bare anatase TiO2(101), Cl atom (bonded to Al, and to Ti of the surface; one of 2 alike) of intact adsorbed AlCl3, coverage 0.86 per nm² / PBEsol ΔSCF on r²SCAN+rVV10 geometries (remark: its lab check passed, but had no case like this) / Cl 2p3/2 binding energy (referenced to the vacuum level of the adsorbate-free surface, calibrated to one measured line): 204.45 eV
gaseous Co(EtCp)(HCOO) / ωB97M-V//ωB97X-D3(BJ) (remark: a ground state's spin is unsure) / energy of the S = 1/2 state relative to the S = 3/2 state: 33.1 kJ/mol
reaction Hf(cyclo[CCHCHCHCH])(N(CH3)2)3* → Hf(N(CH3)2)3* + cyclo[CCHCHCHCH]* on Si-terminated HfSi(210) (axes b < c < a) / rev-vdW-DF2 (remark: this method puts whole depositions too far uphill; an adsorbate's ring lies on the surface, and has nearly left its metal) / reaction energy with each species adsorbed separately: -0.33 eV
hydroxylated monoclinic HfO2(-111), with 2.3 terminal OH and 2.3 bridging OH per nm², band of the bend of OH bonded to Hf (one mode per cell) at the reacting site before the step O-H* + MoOCl4 → O-MoOCl3* + HCl, 1.3 nm² cell / PBEsol (remark: not checked against measurements; other bonds also changed, which the equation doesn't show; rough, from few k-points) / total in-plane IR intensity per cell (both components added): 74 km/mol
unpassivated InP(110) surface, reaction NH3 → NH2* + H* (dissociative adsorption), 1.47 nm² supercell / RPBE//r²SCAN+rVV10 (remark: not checked against measurements) / energy of adsorption before reaction, with negative values for bound states: -0.72 eV / product energy referenced to the separated reactants: 0.98 eV / reaction energy at the most stable site found, from separated reactants to product: 0.28 eV
clean (2×2)-reconstructed InAs(111)B surface, reaction In(CH3)3(g) → In(CH3)2* + CH3* (dissociative adsorption) at two atoms of one trimer (bare As and bare As), 1.92 nm² supercell / r²SCAN+rVV10 (remark: this method missed its lab check on barriers) / surface reaction barrier from the adsorbed reactant, E_act: 1.14 eV / transition-state energy relative to the separated reactants: 0.46 eV / maximum uphill energy along the reaction pathway, from any state to any later one: 1.14 eV
gas-phase dissociative electron attachment e⁻ + WCl5(NEt2) → WCl5⁻ + NEt2 / B2GP-PLYP-D3(BJ)//ωB97X-D3(BJ) (remark: not checked against measurements) / reaction threshold energy from thermochemistry at 0 K: -0.69 eV
gas-phase ligand exchange between V(N(CH₃)₂)4 and AlH₃ yielding VH(N(CH₃)₂)3 and AlH₂(N(CH₃)₂) / transition-state theory with Eckart tunneling on r²SCAN-D4//ωB97X-D3(BJ) (remark: not checked against measurements; overstated, as the saddle lies below the reactants; the pair may be trapped as a complex) / log₁₀ of the second-order rate constant (cm³ molecule⁻¹ s⁻¹) in the infinite-pressure limit at 100 °C: -11.1 / log₁₀ of the second-order rate constant (cm³ molecule⁻¹ s⁻¹) in the infinite-pressure limit at 200 °C: -11.4 / log₁₀ of the second-order rate constant (cm³ molecule⁻¹ s⁻¹) in the infinite-pressure limit at 300 °C: -11.6 / log₁₀ of the second-order rate constant (cm³ molecule⁻¹ s⁻¹) in the infinite-pressure limit at 400 °C: -11.7
amorphous In-Zn oxide (In:Zn = 1:3), O atom (bonded to 1 In and 3 Zn; 3.86 Å from the defect) at an O vacancy holding one H (charge +1; as H on metal; the missing O was bonded to 3 In and 1 Zn; nearest metals In at 2.0 Å, In at 2.3 Å, Zn at 2.6 Å, In at 2.7 Å and In at 3.6 Å) / r2SCAN (remark: not checked against measurements; a learned potential made the glass; without the cell's charged background, about 0.2 eV higher per unit of positive charge; with the core hole its sign may differ) / initial-state contribution to the O 1s binding energy shift from the average over O atoms in the defect-free film: -0.06 eV / initial-state O 1s core-level binding energy shift relative to the same atom in the defect-free structure: 0.05 eV
monoclinic gallium oxide, Ce incorporated on the Ga sublattice (CeGa), octahedrally coordinated Ga site, q = +1, defect density 1e20 cm⁻³, without phonon-carrier scattering / r²SCAN + T-matrix and Boltzmann transport (remark: this method missed its lab check on dopants that give free carriers; the defect's scattering is probably a little low; the longest shear waves are probably too slow) / average phonon-defect scattering rate at 1 THz due to force-constant changes only: 0.67 ns⁻¹
an As vacancy with added F near the interface of Al2O3 on cation-terminated In0.5Ga0.5As(001), 2.0 Å into the In0.5Ga0.5As from interface 1, the upper cation-terminated (001) face of In0.5Ga0.5As against Al2O3 / HSE06 (remark: one site in one model) / total spin magnetization in charge state +2: 0.00 Bohr magnetons / nearest-neighbor distance of the F atom, to Ga, charge state +2: 1.923 Å / IAO charge of the F atom, charge state +2: -0.53 e
α-cristobalite SiO₂(101) surface with 4.9 single silanol groups/nm², reaction O-SiH3* + HCOOH → O-SiH2(O2CH)* + H2 (co-reactant's ligand exchange; following O-H* + SiH3(NiPr2) → O-SiH3* + HNiPr2; the grafted Si is bonded to one O of the surface), cell area 1.63 nm² / HSE06-D3(BJ)//r²SCAN+rVV10 with a ωB97M-V cluster correction (remark: not checked against measurements) / energy change on reactant adsorption (adsorbed minus separated): -0.76 eV / E_rxn (non-interacting reactants to non-interacting products): -0.86 eV / energy change on going from infinitely separated reactants to surface-bound products, before any desorb: -0.91 eV / volatile by-product desorption energy: 0.05 eV
AlN with dual cation substitution by Mg (25%) and Ta (12.5%) in the layered-hexagonal (h-BN-type) phase, layers held planar, on a wurtzite-phase (0001) template at -3% epitaxial strain, single quasirandom Al₃₀Mg₁₂Ta₆N₄₈ supercell / PBEsol (remark: not checked against measurements) / energy above the wurtzite film: 421.6 meV per formula unit
reaction Ir(cod)(Cp)* → Ir(cyclo[CCH2CH2CHCHCH2CH2CH])(Cp)* + H* on Ir(111) precovered with 7.4 O per nm², 1.61 nm² cell, cod: 1,5-cyclooctadiene / r²SCAN+rVV10//rev-vdW-DF2 (remark: the same calculation in rev-vdW-DF2 missed its lab check on clean surfaces' barriers; the barrier may be too high, as the path starts above the reactants' lowest state) / activation energy from the adsorbed reactant: 1.37 eV / transition-state energy relative to that on the clean surface, both referenced to the gas phase: 0.89 eV
[Sc(C₂H₄NO₂)₂(H₂O)₃]+ (solvent: water), capped octahedral, singlet, ligand bound by 2 amine N and 2 carboxyl O; ligand, in any protonation state: glycinate / B3LYP-D4/C-PCM with no outer waters / largest harmonic wavenumber: 3830 1/cm
amorphous InZnO_x (In/Zn = 5/1), O atom (bonded to 4 In; 3.07 Å from the defect) at an O vacancy (charge 0; the missing O was bonded to 4 In; nearest metals In at 1.9 Å, In at 2.3 Å, In at 2.5 Å, In at 2.7 Å and Zn at 3.1 Å) / r2SCAN (remark: such values missed their lab check; a learned potential made the glass; it may ionize in a larger cell) / C_Q(¹⁷O): 2.79 MHz / ηQ: 0.75